Simulation summary

Compound, Space group, System, Method, Cell volume per atom [Å³ per atom]
zinc-blende BeSe, No. 216, ε_biax = -0.8% in the (110) plane, DFT-PBEsol, 16.7